Computed values

[LAK on r²SCAN geometries] amorphous InGaZnO4 of low density (5.24 g/cm³), O atom (bonded to 1 Ga and 2 Zn; 3.07 Å from the defect) at an O vacancy (charge +2; the missing O was bonded to 2 Ga and 1 Zn; nearest metals Zn at 2.8 Å, Ga at 3.0 Å, Ga at 3.1 Å, Ga at 3.1 Å and Zn at 3.1 Å) (remark: such values missed their lab check; a learned potential made the glass; includes a lasting rearrangement of the glass; the sign means little, as η is near 1): C_Q (e²qQ/h) of ¹⁷O = -4.85 MHz